Relaxed structures from a DFT study of these cases:
- a Si vacancy with added 2 H near the interface of amorphous SiO2 on amorphous InGaZnO4
- a Si vacancy near the interface of amorphous SiO2 on amorphous InGaZnO4

They can include metastable forms and reference structures, such as a clean host or a free molecule. Learned potentials proposed many of the starting structures, and made any amorphous part.

A periodic cell (Ga20H2In20O150Si34Zn20, charge +2, net moment 2 μB), relaxed in r2SCAN:
246
Lattice="11 0 0 0 11 0 0 0 26.3236" pbc="T T T"
O 6.894 4.582 0.024
Si 9.333 10.125 0.09
O 4.76 10.324 0.068
O 7.64 10.01 0.169
O 9.783 0.594 0.433
O 6.73 1.932 0.421
O 1.568 7.516 0.513
Zn 8.855 2.188 0.588
O 4.649 3.801 0.581
Zn 0.476 5.824 0.551
Ga 6.292 0.192 0.726
O 2.178 2.547 0.727
O 2.108 10.455 0.827
In 5.417 5.847 0.929
O 9.576 6.071 0.988
O 6.657 7.519 1.146
O 10.023 9.086 1.163
In 8.651 7.616 1.879
Ga 0.931 8.779 1.872
Zn 3.028 3.916 1.969
In 1.926 1.053 2.193
O 9.08 3.295 2.153
O 1.097 4.785 2.176
O 6.069 10.825 2.495
O 4.323 5.457 2.692
Zn 4.641 9.419 2.681
Ga 10.723 3.663 2.836
O 2.744 8.5 2.818
O 10.985 7.551 3.092
O 6.012 2.889 3.171
O 0.739 10.28 3.168
O 0.486 2.072 3.322
O 3.533 10.978 3.348
Zn 7.875 2.559 3.422
O 3.167 2.582 3.458
Zn 3.686 7.039 3.738
O 8.166 8.572 3.659
Ga 5.574 4.557 3.787
Zn 0.832 5.971 3.841
Zn 7.47 10.342 3.81
O 7.033 5.675 3.917
In 5.067 1.247 4.025
Ga 2.277 9.865 4.129
O 8.567 0.912 4.181
O 5.148 8.276 4.273
O 10.398 4.596 4.475
In 10.647 0.653 4.616
Zn 6.864 7.456 4.843
In 9.969 8.245 4.785
O 2.421 6.184 4.942
Ga 2.558 2.22 5.168
O 6.264 10.941 5.284
O 1.718 0.588 5.431
In 8.435 4.968 5.355
O 4.799 4.608 5.465
O 7.325 3.197 5.576
O 2.601 9.063 5.706
O 10.138 9.995 5.791
O 4.242 1.878 5.942
O 8.625 6.977 5.863
Zn 5.114 9.396 5.941
O 0.209 7.126 6.124
Ga 3.17 4.989 6.243
In 7.956 1.236 6.306
O 10.146 1.923 6.257
O 1.895 3.585 6.289
Zn 10.896 3.718 6.257
Ga 1.946 7.543 6.486
Ga 5.688 3.521 6.732
O 6.227 8.007 6.948
O 9.485 4.796 7.295
In 2.047 10.533 7.269
O 3.158 6.433 7.406
Ga 9.963 6.692 7.46
O 4.255 10.169 7.532
O 6.193 1.863 7.569
Ga 4.575 0.99 7.699
O 6.581 4.912 7.72
Zn 9.903 9.957 7.711
O 4.063 3.946 7.938
O 7.91 10.673 7.869
Zn 5.361 6.548 8.017
Ga 7.455 8.827 8.047
Zn 10.496 1.742 8.249
O 1.642 8.646 8.188
O 2.807 1.291 8.34
O 9.194 8.198 8.286
O 0.329 0.012 8.441
O 8.617 2.198 8.395
Ga 2.479 3.102 8.487
Ga 7.991 3.974 8.589
O 0.646 3.295 8.798
O 0.336 6.222 8.752
Ga 7.093 1.178 9.243
In 2.244 6.992 9.373
O 4.403 7.561 9.451
O 5.168 0.63 9.627
Ga 10.76 4.724 9.6
In 4.76 9.569 9.674
O 6.815 8.878 9.792
O 6.802 3.079 9.887
Zn 5.067 3.959 9.874
O 8.921 4.935 9.913
Zn 0.892 9.626 9.913
O 3.258 3.103 10.303
O 3.199 5.732 10.715
O 6.086 5.695 10.661
O 2.85 10.1 10.687
In 3.12 1.121 10.831
O 10.264 10.198 10.821
O 7.716 0.488 10.899
O 1.323 8.035 11.103
In 8.343 9.427 11.09
Ga 7.85 5.741 11.221
Ga 4.676 6.718 11.225
O 0.457 4.937 11.315
O 9.723 2.438 11.38
Zn 2.312 4.25 11.54
Ga 10.501 0.8 11.719
O 8.778 7.267 11.744
In 7.704 2.456 11.771
O 1.218 1.498 11.866
O 4.684 8.491 11.995
O 5.608 2.552 12.17
In 0.198 6.833 12.352
Zn 10.471 3.787 12.547
O 7.693 4.521 12.633
In 2.602 8.934 12.643
O 3.571 1.111 12.975
O 4.501 5.742 13.111
O 7.424 9.183 13.295
Ga 5.584 9.416 13.335
O 9.838 10.954 13.339
O 5.955 0.235 13.418
Si 5.056 1.598 13.4
O 2.403 4.145 13.482
In 5.861 4.221 13.541
O 2.139 6.873 13.453
O 10.201 5.481 13.627
Zn 8.604 7.704 13.699
O 10.451 8.352 13.653
O 1.353 10.206 13.75
In 1.793 1.877 13.899
Si 3.04 5.597 13.926
Zn 7.888 0.081 13.98
O 8.179 2.003 14.017
O 10.809 2.682 14.111
Si 10.817 9.863 14.102
O 4.132 9.213 14.483
O 5.169 2.619 14.64
Si 9.419 2.517 14.946
O 6.088 6.974 14.874
Si 9.798 5.372 15.178
O 6.163 5.844 15.298
O 8.737 6.65 15.368
O 9.007 4.004 15.501
O 3.411 5.636 15.511
O 10.353 10.005 15.666
O 2.21 1.737 15.838
O 0.077 5.549 16.119
Si 4.228 9.649 16.067
O 5.42 10.743 16.125
O 9.748 1.546 16.195
H 8.149 6.757 16.154
O 7.91 10.785 16.383
Si 9.529 0.006 16.629
O 2.893 10.295 16.681
O 4.792 8.393 16.905
O 4.485 3.77 17.026
Si 3.586 5.099 17.036
Si 2.533 0.853 17.116
Si 6.529 0.228 17.189
O 6.354 1.82 17.39
O 6.983 6.928 17.459
Si 0.595 5.448 17.643
O 2.108 4.868 17.658
Si 4.981 2.534 17.935
O 3.814 1.418 17.959
O 4.434 6.136 17.965
Si 5.453 7.378 17.961
O 1.286 0.841 18.144
H 7.563 6.886 18.228
O 0.581 6.963 18.222
O 9.916 10.741 18.157
O 10.573 4.531 18.494
O 6.444 10.485 18.622
Si 10.948 0.678 19.014
O 10.124 2.049 19.239
O 5.349 3.088 19.412
O 5.805 8.065 19.386
O 2.609 8.092 19.533
Si 1.161 7.37 19.672
Si 10.353 3.547 19.768
Si 5.868 9.636 19.88
O 4.324 9.958 20.241
O 0.296 0.016 20.427
O 3.134 4.018 20.43
O 0.165 8.389 20.434
O 1.341 6.016 20.521
O 0.673 3.504 20.682
Si 4.712 3.85 20.676
O 9.113 4.078 20.684
O 5.291 5.361 20.84
Si 3.332 8.812 20.807
Si 1.783 4.578 21.09
O 6.715 9.87 21.217
Si 0.611 9.702 21.298
O 4.065 7.659 21.687
O 2.183 9.551 21.663
O 4.969 3.017 22.03
Si 5.031 6.412 22.05
Si 8.829 3.97 22.28
O 6.492 6.977 22.397
O 7.543 3.044 22.543
O 1.926 4.748 22.68
O 10.835 9.801 22.685
O 8.898 8.056 22.84
Si 6.763 10.399 22.776
O 6.073 0.854 22.915
Si 6.112 2.454 23.021
O 10.173 3.437 22.997
O 8.55 5.427 22.992
O 8.348 10.629 23.067
Si 7.858 6.893 23.217
O 4.381 5.58 23.305
Si 9.441 9.492 23.397
O 6.11 9.366 23.81
Si 2.933 5.083 23.887
O 5.779 2.933 24.535
Si 10.579 3.46 24.572
O 2.38 6.371 24.718
O 0.747 2.375 24.827
O 2.981 3.72 24.778
O 7.576 6.928 24.824
O 9.709 9.463 24.981
O 2.998 0.947 25.139
O 2.84 9.116 25.076
O 10.913 4.953 25.162
O 9.136 3.197 25.313
Si 2.257 2.398 25.43
In 8.717 5.289 25.643
In 6.199 8.485 25.627
Si 2.767 7.602 25.701
Si 3.159 10.499 25.903
Si 5.956 3.252 26.11
O 4.322 7.313 26.179

A periodic cell (Ga20H2In20O150Si34Zn20), relaxed in r2SCAN:
246
Lattice="11 0 0 0 11 0 0 0 26.3236" pbc="T T T"
O 4.794 10.308 0.02
Si 9.335 10.079 0.095
O 7.643 9.969 0.171
O 9.783 0.554 0.411
O 6.748 1.895 0.441
O 1.563 7.494 0.525
Zn 8.867 2.15 0.631
O 4.658 3.751 0.586
Zn 0.462 5.795 0.596
Ga 6.305 0.154 0.74
O 2.186 2.528 0.737
O 2.155 10.459 0.823
In 5.416 5.803 0.93
O 9.556 6.04 0.992
O 6.66 7.473 1.145
O 10.017 9.045 1.173
In 8.645 7.583 1.91
Ga 0.934 8.722 1.922
Zn 3.009 3.897 1.999
In 1.925 1.022 2.209
O 9.052 3.248 2.197
O 1.071 4.748 2.205
O 6.07 10.773 2.499
O 4.321 5.417 2.686
Zn 4.641 9.378 2.742
O 2.735 8.466 2.846
Ga 10.7 3.626 2.876
O 10.967 7.486 3.095
O 0.753 10.252 3.144
O 6.01 2.851 3.175
O 0.449 2.017 3.312
O 3.535 10.94 3.35
O 3.146 2.548 3.459
Zn 7.87 2.504 3.495
O 8.17 8.552 3.683
Ga 5.57 4.52 3.8
Zn 3.681 6.998 3.764
O 7.031 5.636 3.928
Zn 0.806 5.918 3.924
Zn 7.428 10.298 3.875
In 5.058 1.214 4.031
O 8.567 0.841 4.242
Ga 2.263 9.856 4.165
O 5.153 8.22 4.295
O 10.375 4.535 4.515
In 10.654 0.628 4.665
In 9.968 8.194 4.801
O 2.43 6.142 4.941
Zn 6.853 7.411 4.902
Ga 2.58 2.219 5.194
O 6.191 10.893 5.295
O 1.759 0.573 5.405
In 8.411 4.939 5.398
O 4.782 4.589 5.463
O 7.301 3.152 5.584
O 2.655 9.024 5.719
O 10.528 9.87 5.782
O 4.28 1.896 5.935
O 8.609 6.959 5.862
Zn 5.066 9.326 6.002
O 0.204 7.017 6.103
O 10.12 1.878 6.315
O 1.883 3.572 6.283
Ga 3.172 4.991 6.294
In 7.938 1.239 6.376
Zn 10.888 3.671 6.35
Ga 1.905 7.539 6.521
Ga 5.65 3.511 6.753
O 6.243 7.964 6.983
O 9.463 4.779 7.303
In 2.02 10.504 7.269
O 3.04 6.406 7.443
Ga 10.002 6.639 7.503
O 6.163 1.838 7.63
O 4.26 10.158 7.587
O 8.146 10.541 7.567
Ga 4.534 0.978 7.7
O 6.61 4.92 7.664
Zn 10.028 9.854 7.67
O 4.024 3.919 7.917
Ga 7.52 8.848 7.971
O 2.767 1.284 8.217
O 1.58 8.632 8.182
Zn 10.389 1.68 8.344
Zn 5.645 6.597 8.347
O 9.226 8.135 8.292
O 0.336 0.012 8.465
O 8.524 2.23 8.476
Ga 2.417 3.056 8.472
Ga 7.974 4.037 8.625
O 0.576 3.272 8.754
O 0.364 6.171 8.768
Ga 6.885 1.435 9.426
In 2.278 6.971 9.394
O 4.358 7.636 9.474
O 5.07 0.712 9.702
Ga 10.771 4.696 9.661
O 6.853 9.068 9.693
In 4.761 9.617 9.763
O 6.662 3.283 9.923
Zn 4.876 4.101 9.873
O 8.938 4.958 9.934
Zn 0.928 9.667 9.979
O 3.151 3.055 10.266
O 6.242 6.06 10.45
O 3.448 5.578 10.558
O 2.829 10.155 10.74
O 10.295 10.322 10.832
O 7.7 0.673 10.911
In 3.156 1.151 10.995
In 8.371 9.562 11.033
O 1.392 8.019 11.095
Ga 7.913 5.906 11.228
O 0.54 4.999 11.313
Ga 4.743 6.752 11.296
O 9.768 2.565 11.408
Zn 2.369 4.285 11.544
O 8.943 7.373 11.662
Ga 10.534 0.913 11.76
In 7.738 2.675 11.824
O 1.245 1.587 11.94
O 4.699 8.552 11.974
O 5.686 2.626 12.29
In 0.117 6.928 12.336
Zn 10.602 3.856 12.62
O 7.639 4.679 12.588
In 2.654 8.94 12.716
O 4.431 5.688 13.017
O 7.575 9.431 13.027
O 3.611 1.271 13.079
O 9.919 0.093 13.366
Ga 5.725 9.209 13.44
Si 5.138 1.669 13.508
O 2.337 4.169 13.483
O 2.134 6.895 13.45
O 5.904 0.223 13.557
O 10.23 5.517 13.616
O 6.511 7.328 13.735
Zn 8.537 7.799 13.713
O 10.441 8.453 13.65
Zn 7.882 0.222 13.775
In 5.956 4.414 13.812
O 1.397 10.242 13.761
Si 3.024 5.608 13.911
In 1.815 1.96 13.978
O 8.207 2.104 13.99
Si 10.845 9.945 14.103
O 10.835 2.734 14.186
O 4.144 9.203 14.496
O 5.256 2.706 14.749
O 6.262 6.379 14.819
Si 9.415 2.605 14.971
Si 9.686 5.521 15.154
H 7.212 6.419 15.248
O 8.645 6.725 15.361
O 8.957 4.089 15.461
O 3.427 5.585 15.489
O 10.401 10.112 15.671
O 2.197 1.747 15.919
O 10.987 5.611 16.112
Si 4.228 9.616 16.082
O 9.676 1.623 16.233
O 5.404 10.719 16.193
O 7.914 10.781 16.42
Si 9.515 0.062 16.623
O 2.893 10.28 16.699
O 4.777 8.355 16.912
Si 3.507 5.072 17.035
O 4.465 3.785 17.101
Si 6.539 0.216 17.21
Si 2.549 0.83 17.161
H 7.505 6.839 17.311
O 6.36 1.812 17.412
O 6.649 6.423 17.447
O 2.005 4.765 17.569
Si 0.532 5.444 17.601
Si 5.357 7.259 17.945
O 3.833 1.401 17.997
Si 4.992 2.526 17.954
O 4.165 6.166 18.038
O 9.921 10.772 18.15
O 1.327 0.807 18.225
O 0.631 6.944 18.223
O 10.519 4.563 18.512
O 6.482 10.488 18.657
Si 10.95 0.671 19.032
O 10.146 2.055 19.259
O 5.801 8.03 19.32
O 5.372 3.049 19.446
O 2.626 8.139 19.53
Si 1.21 7.36 19.658
Si 10.33 3.564 19.768
Si 5.896 9.574 19.853
O 4.371 9.951 20.268
O 0.199 8.351 20.447
O 3.121 3.915 20.452
O 1.454 6.023 20.52
O 0.24 10.989 20.458
O 0.639 3.548 20.699
Si 4.707 3.809 20.688
O 9.087 4.046 20.712
O 5.231 5.338 20.847
Si 3.35 8.828 20.812
Si 1.8 4.564 21.089
O 6.746 9.771 21.208
Si 0.617 9.676 21.302
O 4.064 7.66 21.698
O 2.197 9.576 21.662
Si 5.016 6.399 22.049
O 4.983 2.998 22.056
Si 8.828 3.928 22.304
O 6.494 6.928 22.385
O 7.557 2.986 22.584
O 1.935 4.733 22.684
O 10.853 9.737 22.703
Si 6.776 10.334 22.748
O 8.906 8.001 22.846
O 6.083 0.794 22.872
Si 6.118 2.391 23.026
O 10.174 3.406 23.026
O 8.537 5.378 23.033
O 8.361 10.575 23.059
Si 7.848 6.854 23.221
O 4.381 5.581 23.325
Si 9.45 9.438 23.399
O 6.127 9.315 23.8
Si 2.931 5.078 23.895
O 5.776 2.837 24.549
Si 10.589 3.435 24.598
O 2.37 6.367 24.719
O 0.765 2.355 24.836
O 2.986 3.719 24.793
O 7.561 6.902 24.827
O 9.707 9.41 24.986
O 3.022 0.943 25.13
O 2.848 9.1 25.083
O 10.921 4.932 25.18
Si 2.275 2.386 25.443
O 9.158 3.166 25.355
In 8.714 5.263 25.64
In 6.194 8.458 25.635
Si 2.763 7.588 25.714
Si 3.185 10.492 25.896
Si 5.962 3.2 26.115
O 4.316 7.284 26.191
O 6.887 4.545 26.316

A periodic cell (Ga20H2In20O150Si34Zn20, charge +1, net moment 1 μB), relaxed in r2SCAN:
246
Lattice="11 0 0 0 11 0 0 0 26.3236" pbc="T T T"
O 4.773 10.32 0.041
Si 9.328 10.106 0.081
O 7.636 9.998 0.169
O 9.784 0.578 0.398
O 6.734 1.917 0.429
O 1.568 7.511 0.518
Zn 8.855 2.166 0.599
O 4.648 3.783 0.575
Zn 0.478 5.816 0.558
Ga 6.289 0.179 0.737
O 2.173 2.548 0.723
O 2.127 10.464 0.829
In 5.416 5.829 0.929
O 9.578 6.06 0.989
O 6.673 7.488 1.132
O 10.019 9.072 1.155
In 8.659 7.599 1.899
Ga 0.924 8.763 1.896
Zn 3.015 3.914 1.982
O 9.051 3.292 2.143
In 1.92 1.054 2.197
O 1.084 4.783 2.182
O 6.054 10.81 2.501
O 4.307 5.453 2.681
Zn 4.626 9.416 2.718
Ga 10.693 3.67 2.831
O 2.716 8.498 2.837
O 10.95 7.543 3.094
O 5.985 2.887 3.157
O 0.724 10.278 3.166
O 0.449 2.066 3.292
O 3.148 2.555 3.439
Zn 7.853 2.577 3.439
O 3.525 10.97 3.358
Zn 3.671 7.03 3.748
O 8.147 8.575 3.658
Ga 5.562 4.556 3.79
Zn 7.454 10.345 3.828
O 7.015 5.685 3.908
Zn 0.808 5.967 3.866
In 5.052 1.251 4.043
Ga 2.256 9.882 4.149
O 8.543 0.92 4.178
O 5.13 8.27 4.287
O 10.337 4.622 4.443
In 10.624 0.663 4.614
In 9.945 8.254 4.794
O 2.399 6.206 4.947
Zn 6.845 7.46 4.86
Ga 2.534 2.225 5.162
O 6.246 10.938 5.296
O 1.696 0.584 5.426
O 4.772 4.616 5.446
In 8.387 4.978 5.383
O 7.293 3.197 5.555
O 2.612 9.083 5.722
O 10.098 10.012 5.787
O 4.207 1.853 5.948
O 8.604 6.988 5.867
Zn 5.09 9.394 5.969
O 1.809 3.622 6.136
O 0.197 7.154 6.124
O 10.123 1.94 6.242
Zn 10.863 3.739 6.215
In 7.938 1.26 6.318
Ga 3.13 4.976 6.262
Ga 1.939 7.56 6.485
Ga 5.624 3.542 6.758
O 6.214 8.01 6.96
O 9.486 4.811 7.286
In 2.057 10.558 7.289
O 3.141 6.465 7.402
Ga 9.961 6.704 7.467
O 6.171 1.899 7.587
O 4.25 10.177 7.568
Ga 4.578 0.994 7.74
O 6.578 4.924 7.688
Zn 9.906 9.984 7.718
O 3.94 3.976 7.801
O 7.9 10.696 7.878
Zn 5.347 6.523 8.045
Ga 7.448 8.841 8.047
Zn 10.509 1.788 8.233
O 1.63 8.673 8.202
O 9.193 8.223 8.27
O 0.329 0.051 8.426
O 2.82 1.308 8.4
O 8.616 2.224 8.376
Ga 2.527 3.124 8.593
Ga 7.96 3.991 8.597
O 0.329 6.238 8.749
O 0.686 3.317 8.828
Ga 7.114 1.187 9.266
In 2.248 7.009 9.373
O 4.422 7.545 9.475
Ga 10.751 4.742 9.604
O 5.199 0.627 9.657
In 4.783 9.556 9.731
O 6.839 8.893 9.798
O 6.848 3.069 9.916
O 8.908 4.961 9.897
Zn 0.914 9.636 9.927
O 3.323 3.112 10.371
Zn 5.171 3.822 10.461
O 3.163 5.743 10.722
O 6.095 5.667 10.732
O 2.876 10.095 10.715
O 10.292 10.231 10.807
O 7.766 0.531 10.915
In 3.13 1.109 10.885
O 1.332 8.046 11.113
In 8.376 9.453 11.085
O 0.429 4.973 11.317
Ga 7.875 5.759 11.257
Ga 4.663 6.684 11.269
O 9.768 2.479 11.386
Zn 2.27 4.273 11.547
Ga 10.53 0.83 11.712
O 8.834 7.274 11.723
In 7.755 2.497 11.809
O 1.245 1.517 11.875
O 4.708 8.467 12.008
O 5.658 2.671 12.22
In 0.151 6.88 12.349
Zn 10.469 3.832 12.585
O 7.759 4.531 12.658
In 2.636 8.897 12.677
O 3.595 1.257 13
O 4.432 5.587 13.055
O 7.529 9.327 13.145
O 9.896 0.021 13.338
O 5.923 0.253 13.419
Si 5.103 1.672 13.427
Ga 5.664 9.321 13.392
O 2.284 4.13 13.492
O 2.131 6.853 13.461
O 10.212 5.512 13.654
Zn 8.519 7.702 13.701
O 10.392 8.383 13.655
O 1.37 10.171 13.742
In 6.023 4.371 13.823
Zn 7.896 0.138 13.863
In 1.799 1.949 13.916
Si 3.01 5.551 13.914
O 8.186 2.032 14.031
O 6.442 7.261 14.031
O 10.805 2.711 14.146
Si 10.823 9.88 14.089
O 4.124 9.257 14.463
O 5.267 2.659 14.691
O 6.056 6.343 14.896
Si 9.418 2.539 14.973
Si 9.785 5.398 15.195
O 8.758 6.677 15.428
O 8.977 4.028 15.507
O 3.388 5.563 15.497
O 10.38 10.045 15.658
O 2.212 1.725 15.854
Si 4.239 9.652 16.049
O 0.083 5.508 16.125
H 8.041 6.678 16.112
O 5.422 10.755 16.132
O 9.728 1.57 16.228
O 7.921 10.773 16.4
Si 9.533 0.014 16.625
O 2.91 10.282 16.7
O 4.83 8.383 16.846
Si 3.568 5.073 17.03
Si 2.546 0.839 17.125
O 4.515 3.776 17.056
Si 6.543 0.221 17.187
O 6.375 1.813 17.405
O 6.915 6.744 17.395
Si 0.594 5.409 17.643
O 2.096 4.803 17.662
Si 5 2.522 17.943
Si 5.44 7.332 17.888
O 3.827 1.414 17.965
O 4.343 6.157 17.962
O 1.31 0.828 18.169
H 7.484 6.608 18.161
O 0.591 6.927 18.218
O 9.934 10.73 18.151
O 10.563 4.512 18.508
O 6.458 10.48 18.623
Si 10.961 0.656 19.017
O 10.135 2.025 19.256
O 5.829 8.031 19.309
O 5.361 3.056 19.431
O 2.607 8.078 19.518
Si 1.167 7.346 19.661
Si 10.353 3.525 19.777
Si 5.884 9.585 19.843
O 4.342 9.918 20.215
O 3.137 3.99 20.445
O 0.172 8.363 20.43
O 0.295 10.989 20.435
O 1.358 6.001 20.521
O 0.671 3.494 20.696
Si 4.715 3.82 20.686
O 9.106 4.045 20.69
O 5.299 5.329 20.844
Si 3.341 8.787 20.786
Si 1.787 4.563 21.095
O 6.717 9.803 21.197
Si 0.622 9.673 21.295
O 2.198 9.53 21.65
O 4.074 7.632 21.664
O 4.966 2.99 22.043
Si 5.037 6.39 22.043
Si 8.825 3.941 22.286
O 6.497 6.954 22.39
O 7.543 3.011 22.553
O 1.924 4.744 22.685
O 10.853 9.76 22.69
Si 6.772 10.356 22.746
O 8.91 8.022 22.828
O 6.081 0.813 22.88
Si 6.112 2.411 23.021
O 10.171 3.415 23.003
O 8.544 5.399 22.99
O 8.361 10.594 23.025
Si 7.861 6.868 23.212
O 4.382 5.57 23.304
Si 9.447 9.46 23.383
O 6.133 9.335 23.799
Si 2.932 5.081 23.89
O 5.775 2.874 24.538
Si 10.581 3.449 24.577
O 2.383 6.372 24.717
O 0.754 2.367 24.82
O 2.985 3.718 24.778
O 7.583 6.911 24.818
O 9.69 9.436 24.971
O 3.005 0.947 25.133
O 2.839 9.114 25.079
O 10.916 4.944 25.161
O 9.143 3.184 25.324
Si 2.261 2.395 25.43
In 6.207 8.472 25.629
In 8.715 5.274 25.652
Si 2.768 7.601 25.707
Si 3.167 10.5 25.902
Si 5.953 3.228 26.108
O 4.324 7.307 26.182
O 6.884 4.566 26.32

A periodic cell (Ga20H2In20O150Si34Zn20, charge +2), relaxed in r2SCAN:
246
Lattice="11 0 0 0 11 0 0 0 26.3236" pbc="T T T"
Si 9.329 10.112 0.087
O 4.762 10.316 0.069
O 7.636 10.001 0.18
O 9.789 0.578 0.431
O 6.74 1.924 0.45
Zn 0.478 5.822 0.548
O 1.573 7.511 0.518
Zn 8.86 2.169 0.601
O 4.648 3.779 0.593
Ga 6.29 0.184 0.735
O 2.165 2.547 0.731
O 2.108 10.451 0.834
In 5.417 5.831 0.913
O 9.578 6.06 0.992
O 6.668 7.494 1.138
O 10.026 9.07 1.152
In 8.655 7.605 1.892
Ga 0.928 8.781 1.877
Zn 3.031 3.917 1.969
O 9.085 3.299 2.145
In 1.915 1.055 2.194
O 1.103 4.795 2.181
O 6.052 10.836 2.505
O 4.322 5.472 2.683
Zn 4.62 9.438 2.688
Ga 10.719 3.683 2.836
O 2.719 8.51 2.835
O 10.969 7.56 3.099
O 6.008 2.92 3.176
O 0.723 10.291 3.177
O 0.493 2.096 3.34
O 3.175 2.574 3.439
Zn 7.869 2.594 3.421
O 3.518 10.986 3.36
Zn 3.686 7.048 3.735
O 8.165 8.599 3.655
Ga 5.583 4.592 3.788
Zn 0.839 5.987 3.838
Zn 7.462 10.369 3.813
O 7.041 5.718 3.905
In 5.049 1.279 4.022
Ga 2.26 9.881 4.146
O 8.556 0.943 4.174
O 5.136 8.302 4.272
O 10.364 4.644 4.451
In 10.63 0.672 4.617
Zn 6.862 7.497 4.831
In 9.965 8.272 4.791
O 2.414 6.223 4.953
Ga 2.52 2.234 5.142
O 6.259 10.984 5.289
O 1.696 0.595 5.443
In 8.419 5.013 5.368
O 4.808 4.671 5.458
O 7.319 3.242 5.577
O 2.623 9.098 5.73
O 10.088 10.029 5.796
O 4.2 1.879 5.937
O 8.627 7.014 5.88
Zn 5.101 9.446 5.932
O 10.126 1.956 6.248
O 1.821 3.625 6.157
Zn 10.869 3.754 6.212
Ga 3.141 4.975 6.244
O 0.213 7.19 6.154
In 7.943 1.282 6.299
Ga 1.962 7.567 6.484
Ga 5.672 3.588 6.753
O 6.233 8.061 6.914
O 9.497 4.838 7.311
In 2.063 10.574 7.289
O 3.154 6.457 7.409
Ga 9.974 6.731 7.48
O 4.266 10.234 7.545
O 6.188 1.935 7.578
Ga 4.576 1.059 7.696
O 6.593 4.966 7.713
Zn 9.906 10.005 7.72
O 3.965 3.99 7.798
Zn 5.326 6.556 7.88
O 7.896 10.72 7.885
Ga 7.455 8.859 8.038
Zn 10.518 1.803 8.224
O 1.677 8.685 8.228
O 9.196 8.243 8.298
O 0.338 0.062 8.436
O 2.829 1.337 8.426
O 8.629 2.253 8.39
Ga 2.532 3.16 8.572
Ga 7.997 4.03 8.594
O 0.698 3.329 8.832
O 0.354 6.259 8.781
Ga 7.128 1.214 9.238
O 4.455 7.619 9.345
In 2.272 7.008 9.393
O 5.207 0.695 9.649
Ga 10.788 4.75 9.625
In 4.782 9.643 9.659
O 6.822 8.9 9.793
O 6.863 3.107 9.927
O 8.948 4.952 9.94
Zn 0.933 9.636 9.916
O 3.336 3.182 10.374
Zn 5.192 3.859 10.458
O 2.892 10.119 10.7
In 3.125 1.15 10.821
O 6.151 5.682 10.822
O 3.299 5.866 10.841
O 10.296 10.192 10.801
O 7.798 0.543 10.888
Ga 4.818 6.876 11.038
O 1.367 8.057 11.14
In 8.372 9.452 11.065
O 0.523 4.984 11.325
Ga 7.938 5.752 11.302
O 9.809 2.491 11.389
Zn 2.39 4.359 11.607
Ga 10.508 0.809 11.66
O 8.878 7.277 11.745
O 1.237 1.46 11.844
In 7.795 2.497 11.771
O 4.738 8.518 11.952
O 5.695 2.675 12.276
In 0.202 6.878 12.373
Zn 10.626 3.791 12.588
O 7.814 4.522 12.706
In 2.664 8.929 12.664
O 3.6 1.23 12.95
O 7.559 9.327 13.151
O 9.896 0.025 13.327
O 5.934 0.22 13.401
Si 5.095 1.621 13.422
O 4.574 5.553 13.444
Ga 5.68 9.31 13.372
O 2.38 4.19 13.524
O 2.2 6.898 13.512
O 10.278 5.49 13.657
Zn 8.56 7.73 13.691
O 10.454 8.387 13.678
O 1.373 10.247 13.765
Zn 7.895 0.136 13.899
In 1.737 1.616 13.908
In 6.209 4.141 13.932
O 6.353 7.321 13.933
O 8.183 2.043 14.021
Si 2.979 5.589 14.09
Si 10.819 9.899 14.1
O 10.845 2.671 14.154
O 4.111 9.254 14.427
O 5.689 6.402 14.565
O 5.264 2.536 14.748
Si 9.439 2.527 14.956
Si 9.784 5.389 15.178
O 8.693 6.636 15.352
O 8.962 4.019 15.466
O 3.231 5.648 15.677
O 10.365 10.062 15.661
O 2.222 1.664 15.833
Si 4.214 9.597 16.033
H 7.994 6.661 16.051
O 5.412 10.68 16.135
O 9.72 1.576 16.227
O 0.029 5.517 16.166
O 7.902 10.797 16.364
Si 9.511 0.024 16.635
O 2.89 10.229 16.692
O 4.771 8.284 16.787
Si 2.523 0.786 17.124
O 4.435 3.769 17.092
Si 6.519 0.208 17.178
Si 3.464 5.053 17.166
O 6.72 6.547 17.23
O 6.318 1.8 17.384
Si 0.512 5.4 17.698
O 1.992 4.737 17.768
H 7.15 5.976 17.88
Si 5.363 7.269 17.882
O 3.791 1.372 17.969
Si 4.947 2.496 17.956
O 1.268 0.785 18.14
O 4.237 6.134 18.102
O 0.544 6.922 18.248
O 9.887 10.729 18.16
O 10.446 4.521 18.531
O 6.474 10.475 18.614
Si 10.935 0.641 19.024
O 5.87 8.01 19.232
O 10.12 2.016 19.255
O 5.327 3.028 19.437
O 2.576 8.079 19.51
Si 1.14 7.346 19.684
Si 10.306 3.514 19.798
Si 5.899 9.552 19.816
O 4.351 9.877 20.165
O 0.291 10.985 20.438
O 3.121 3.988 20.457
O 1.346 6.004 20.543
O 0.158 8.365 20.459
O 0.644 3.504 20.684
Si 4.697 3.8 20.701
O 9.058 4.008 20.718
O 5.309 5.299 20.849
Si 3.337 8.775 20.77
Si 1.767 4.559 21.104
O 6.711 9.762 21.183
Si 0.626 9.676 21.31
O 4.083 7.614 21.628
O 2.21 9.534 21.642
Si 5.038 6.373 22.037
O 4.944 2.969 22.056
Si 8.801 3.924 22.318
O 6.496 6.939 22.393
O 7.518 3.004 22.601
O 1.904 4.722 22.696
O 10.863 9.767 22.707
Si 6.769 10.335 22.728
O 8.915 8.014 22.837
O 6.069 0.789 22.854
Si 6.088 2.383 23.034
O 10.16 3.401 23.012
O 8.539 5.389 23.017
O 8.357 10.583 23.001
Si 7.86 6.865 23.219
O 4.367 5.561 23.294
Si 9.447 9.46 23.381
O 6.133 9.325 23.795
Si 2.921 5.074 23.89
O 5.737 2.819 24.557
Si 10.579 3.443 24.582
O 2.377 6.37 24.713
O 0.75 2.36 24.826
O 2.98 3.719 24.791
O 7.581 6.918 24.826
O 9.681 9.455 24.971
O 3.001 0.943 25.149
O 2.839 9.113 25.08
O 10.916 4.94 25.163
O 9.142 3.184 25.332
Si 2.257 2.392 25.436
In 8.716 5.275 25.65
In 6.21 8.472 25.627
Si 2.768 7.597 25.702
Si 3.159 10.494 25.909
Si 5.944 3.219 26.111
O 4.325 7.306 26.173
O 6.871 4.565 26.29
